Calculated properties

PuPd2GeSi (I4mm) by DFT (r2SCAN) → Pu-projected spin moment magnitude from a calculation with spin-orbit coupling 4.74 μ_B
PaFePb₂O₈ (Cmmm) by DFT (r2SCAN) → electron effective mass along the c axis 0.54 mₑ, electron mass parallel to the a-axis 0.54 mₑ, effective electron mass in the b direction 1.1 mₑ
HfTe (P4/nmm) by r2SCAN+rVV10 → real part ε_1 of the complex permittivity for 633 nm light 12, imaginary part of the dielectric function at 633 nm 12
double perovskite strontium nickel tungstate (I4/m) by r2SCAN+U → average Bader charge of Sr 1.64 e, average Bader charge of Ni 1.38 e, average Bader charge of W 3.16 e, average Bader charge of O -1.31 e
HoIr2 (Fd-3m) by DFT (r2SCAN) → average Bader charge of Ho 1.64 e, average Bader charge of Ir -0.82 e
CrCaSrF₇ (Pnma) by r2SCAN+U → single-crystal elastic constant C11 115 GPa, single-crystal elastic constant C12 24.8 GPa, single-crystal elastic constant C13 46.6 GPa, single-crystal elastic constant C22 142 GPa, single-crystal elastic constant C23 40.5 GPa, single-crystal elastic constant C33 144 GPa
IrY₆Sb₂ (P6̄2m) by r2SCAN+rVV10 (remark: metallic, and in good metals electrons carry most of the heat) → K/μ 2.08, v_l 4.22 km s⁻¹, v_t 2.28 km s⁻¹, Debye-averaged speed of sound 2.55 km s⁻¹, Debye temperature θ_D 253 K, theoretical minimum κ_L 0.54 W/mK
MnMgCaO₄F (C2/c) by hybrid DFT (HSE06) → largest unsigned sphere-projected magnetic moment among manganese sites 1.58 μ_B
GaCo₂Zr₂ (Immm) by DFT (r2SCAN) → worst-axis resistivity scaling figure of merit ρ_0 × λ 20.5 ×10⁻¹⁶ Ω m², degree of transport spin polarisation 30 %
BaPuB₂O₆ (R3̄) by hybrid DFT (HSE06) → calculated smallest direct band-gap energy E_g,dir 2.90 eV
beta-tridymite silica (P6₃/mmc) by DFT (r2SCAN) → incompressibility 158 GPa; vs expt.: SiO2 (amorphous): bulk modulus 38 GPa (293 K)
ZnCuTi₂ (P4/mmm) by DFT (r2SCAN) → 400–700 nm absorption cross section per volume of a sphere in water in the small-particle limit 18 μm²/μm³, 700–1350 nm absorption cross section per volume of a sphere in water in the small-particle limit 5.4 μm²/μm³
NpCl₄F (I4/m) by r2SCAN+rVV10 shifted to the HSE06 gap → n_o(589 nm) 2.13, index of refraction along c at a wavelength of 589 nm 1.66
PtSc₂B₆ (Pbam) by DFT (r2SCAN) → scandium 3d occupation number per atom 1.9, band center ε_3d − E_F of occupied Sc states -3.43 eV, platinum 5d occupation number per atom 8.5, band center ε_5d − E_F of occupied Pt states -5.64 eV, boron 2p occupation number per atom 2.6, band center ε_2p − E_F of occupied B states -5.17 eV
Al₂Ni₇Ca₃ (R3̄m) by DFT (r2SCAN) → real part ε_1 of the complex permittivity for 633 nm light -9.2, imaginary part of the dielectric function at 633 nm 14
Zn₄O₉P₂ (P2₁) by DFT (r2SCAN) → zinc 3d occupation number per atom 9.9, VBM-referenced center of mass of the occupied Zn 3d partial DOS -4.45 eV, phosphorus 3p occupation number per atom 1.0, VBM-referenced center of mass of the occupied P 3p partial DOS -5.81 eV, oxygen 2p occupation number per atom 5.2, VBM-referenced center of mass of the occupied O 2p partial DOS -3.47 eV